First-principles data

gas-phase dissociation Si(OMe)3(OiPr)⁺ → Si(OMe)3⁺ + OiPr
functional: ωB97M-V//ωB97X-D3(BJ)
remark: not checked against measurements
dissociation energy (T = 0 K): 2.12 eV

gas-phase dissociation Al(O2CH)3⁻ (rearranged) → Al(O2CH)2⁻ (rearranged) + O2CH
functional: ωB97M-V//ωB97X-D3(BJ)
remark: not checked against measurements; the ion is at best metastable
dissociation energy (T = 0 K): 4.34 eV

reaction CHFCl₂⁺(g) → CHFCl⁺(g) + Cl(g)
functional: ωB97M-V//ωB97X-D3(BJ)
remark: not checked against measurements
dissociation energy (T = 0 K): 0.53 eV

gas-phase dissociation Te(OH)(OEt)⁻ → Te(OH) + OEt⁻
functional: ωB97M-V//ωB97X-D3(BJ)
remark: not checked against measurements
dissociation energy (T = 0 K): 1.82 eV

the gas-phase dissociation Bi(SiH3)3⁺ → Bi(SiH3)2⁺ + SiH3
functional: ωB97M-V//ωB97X-D3(BJ)
remark: not checked against measurements
dissociation energy (T = 0 K): 1.97 eV

gas-phase dissociation TaF4(NHtBu)⁻ → TaF4 + NHtBu⁻
functional: ωB97M-V//ωB97X-D3(BJ)
remark: not checked against measurements
dissociation energy (T = 0 K): 4.19 eV

loss of O⁻ from gaseous LaOF⁻ to give LaF
functional: ωB97M-V//ωB97X-D3(BJ)
remark: not checked against measurements; spin-contaminated; the ion may have a lower form
dissociation energy (T = 0 K): 6.46 eV

Cl atom loss from gas-phase WCl₃⁻ to give WCl₂⁻
functional: ωB97M-V//ωB97X-D3(BJ)
remark: not checked against measurements; a ground state's spin is unsure
dissociation energy (T = 0 K): 4.16 eV

loss of Br⁻ from gaseous InClBr⁻ to give InCl
functional: ωB97M-V//ωB97X-D3(BJ)
remark: not checked against measurements
dissociation energy (T = 0 K): 1.40 eV

gas-phase dissociation GaCl(OEt)⁺ → Ga(OEt) + Cl⁺
functional: ωB97M-V//ωB97X-D3(BJ)
remark: not checked against measurements
dissociation energy (T = 0 K): 7.55 eV

gas-phase dissociation B(allyl)Cl2⁻ → B(allyl)Cl + Cl⁻
functional: ωB97M-V//ωB97X-D3(BJ)
remark: not checked against measurements
dissociation energy (T = 0 K): 1.32 eV

the gas-phase dissociation GeH2(OMe)⁻ → GeH2 + OCH3⁻
functional: ωB97M-V//ωB97X-D3(BJ)
remark: not checked against measurements
dissociation energy (T = 0 K): 2.91 eV

the gas-phase dissociation OsO2Cl2⁺ → OsO2Cl⁺ + Cl
functional: ωB97M-V//ωB97X-D3(BJ)
remark: not checked against measurements
dissociation energy (T = 0 K): 2.55 eV

gas-phase dissociation CH2=CF⁺ → CH2C⁺ + F, parent molecule: 1-fluorovinyl radical
functional: ωB97M-V//ωB97X-D3(BJ)
remark: not checked against measurements
dissociation energy (T = 0 K): 6.38 eV

gas-phase dissociation AlCl2(OSiMe3)⁺ → AlCl(OSiMe3) + Cl⁺
functional: ωB97M-V//ωB97X-D3(BJ)
remark: not checked against measurements
dissociation energy (T = 0 K): 8.75 eV

the gas-phase dissociation Bi(OtBu)⁻ → Bi⁻ + OtBu
functional: ωB97M-V//ωB97X-D3(BJ)
remark: not checked against measurements
dissociation energy (T = 0 K): 2.48 eV

loss of Br⁻ from gaseous CoOBr₂⁻ to give CoOBr
functional: ωB97M-V//ωB97X-D3(BJ)
remark: not checked against measurements; the double hybrid and the other functionals disagree
dissociation energy (T = 0 K): 2.53 eV

the gas-phase dissociation BH3(NMe3)⁺ → BH3 + NMe3⁺
functional: ωB97M-V//ωB97X-D3(BJ)
remark: not checked against measurements
dissociation energy (T = 0 K): 0.50 eV

the gas-phase dissociation RuCl2Br2⁻ → RuCl2Br⁻ + Br
functional: ωB97M-V//ωB97X-D3(BJ)
remark: not checked against measurements
dissociation energy (T = 0 K): 2.09 eV

reaction Sr(OH)₂⁺(g) → Sr(OH)(g) + OH⁺(g)
functional: ωB97M-V//ωB97X-D3(BJ)
remark: not checked against measurements
dissociation energy (T = 0 K): 9.07 eV

the gas-phase dissociation CuO2⁻ → CuO⁻ + O
functional: ωB97M-V//ωB97X-D3(BJ)
remark: not checked against measurements; unsure, as CCSD(T) disagrees; the double hybrid and the other functionals disagree
dissociation energy (T = 0 K): 4.48 eV

CH₃I⁺ → H⁺ + CH₂I in the gas phase
functional: ωB97M-V//ωB97X-D3(BJ)
remark: not checked against measurements
dissociation energy (T = 0 K): 8.44 eV

gas-phase dissociation BH2(iPr)⁺ → BH2⁺ + iPr
functional: ωB97M-V//ωB97X-D3(BJ)
remark: not checked against measurements
dissociation energy (T = 0 K): 2.88 eV

CF₃SF₅⁻(g) → SF₅⁻(g) + CF₃(g), parent molecule: trifluoromethylsulfur pentafluoride
functional: ωB97M-V//ωB97X-D3(BJ)
remark: not checked against measurements
dissociation energy (T = 0 K): 0.16 eV

gas-phase dissociation Rh(EtCp)(CO)2⁻ → Rh(EtCp)(CO)⁻ + CO
functional: ωB97M-V//ωB97X-D3(BJ)
remark: not checked against measurements
dissociation energy (T = 0 K): 1.13 eV

gas-phase dissociation TaF5(OMe2)⁺ (in loosely held pieces) → TaF4(OMe2) + F⁺
functional: ωB97M-V//ωB97X-D3(BJ)
remark: not checked against measurements
dissociation energy (T = 0 K): 13.16 eV

the gas-phase dissociation PMe2(NCO)⁺ → PMe2⁺ + NCO
functional: ωB97M-V//ωB97X-D3(BJ)
remark: not checked against measurements
dissociation energy (T = 0 K): 3.46 eV

Br atom loss from gas-phase ZrClBr₂⁻ to give ZrClBr⁻
functional: ωB97M-V//ωB97X-D3(BJ)
remark: not checked against measurements; a ground state's spin is unsure
dissociation energy (T = 0 K): 4.40 eV

the gas-phase dissociation ZnPh2⁻ → ZnPh + Ph⁻
functional: ωB97M-V//ωB97X-D3(BJ)
remark: not checked against measurements; the ion is at best metastable
dissociation energy (T = 0 K): 2.42 eV

gas-phase dissociation Zr(NH2)(NMe2)⁻ → Zr(NH2)⁻ + NMe2
functional: ωB97M-V//ωB97X-D3(BJ)
remark: not checked against measurements
dissociation energy (T = 0 K): 3.74 eV

CoCl₂(OH)⁻(g) → CoCl₂⁻(g) + OH(g)
functional: ωB97M-V//ωB97X-D3(BJ)
remark: not checked against measurements; unsure, as CCSD(T) disagrees
dissociation energy (T = 0 K): 3.16 eV

ClCO⁺ → O⁺ + CCl in the gas phase
functional: ωB97M-V//ωB97X-D3(BJ)
remark: not checked against measurements; unsure, as CCSD(T) disagrees
dissociation energy (T = 0 K): 12.72 eV